Calculated properties

[r²SCAN with HSE06's shift] a-Ge0.5Te0.5 (remark: a learned potential made the glass): refractive index at 1550 nm = 4.722
[r²SCAN with HSE06's shift] a-Ge24Se32Te44 (remark: a learned potential made the glass; this method missed its lab check): refractive index at 1550 nm = 3.307